Calculated properties

## bilayer of GaSe-type GaInSe2 (Se-In-Ga-Se from the bottom) on ZrSe2 in AbC CbbC stacking, stacking sequence read from the bottom up, capital letters denote anions, lattice-matched by strain
optB86b-vdW results
remark: not checked against measurements; sensitive to the choice of valence shells
energy relative to AbC AccA stacking: 78.09 meV per unit cell
spacing of the atomic planes bounding the van der Waals gap: 3.627 Å

## a bilayer of GaSe-type GaInSe2 (Se-In-Ga-Se from the bottom) on SnSe2 in AbC BaaB stacking, sites lettered from the bottom, anions in capitals, strained to a common lattice
LDA results
remark: not checked against measurements
energy relative to AbC AccA stacking: 16.28 meV per unit cell
spacing of the atomic planes bounding the van der Waals gap: 2.928 Å
change in electrostatic potential from the bottom vacuum to the top vacuum: 268.3 mV
interlayer shear mode (SM) frequency for rigid layers: 13.9 1/cm
rigid-layer compressional mode frequency: 25.2 1/cm